Calculations on orthorhombic Ti$_3$Cs$_4$F$_{12}$ (Immm) with r2SCAN+U (remark: the magnetic order is undecided) yield a net moment of 0.11 μB per atom. Calculations on orthorhombic Sc$_2$CuRbSe$_4$ (Cmcm) with r2SCAN+rVV10 yield a net moment of 0.00 μB per atom. With PBE, we obtain for rhombohedral gadolinium(III) oxide (R$\bar{3}$c) a largest atomic moment of 6.78 μB, a magnetisation of 0.00 T and a lead of parallel spins over the best other order of -10 meV per magnetic atom. Calculations on tetragonal TiMn$_2$O$_6$ (P4$_2$/mnm) with r2SCAN yield a calculated band gap of 0.87 eV. Calculations on tetragonal WNaN$_2$ (I$\bar{4}$2d) (non-spin-polarized) with r2SCAN yield a volume of 15.3 Å³ per atom. With r2SCAN, we obtain for hexagonal YLu$_2$B$_6$ (P6/mmm) an energy of formation of -0.72 eV per atom. Calculations on TaRuSb (F-43m) with PBE yield a density of 11.32 g/cm³, an energy above competing phases of -107 meV/atom and a cohesive energy of 6.22 eV/atom. With r2SCAN+U, we obtain for monoclinic titanium(III) oxyfluoride (P2$_1$/c) a density of 4.28 g/cm³ and an energy above competing phases of 11 meV/atom. In the lab, TiOF (rutile, P42/mnm) shows a density of 4.22 g/cm³ (X-ray density, X-ray cell).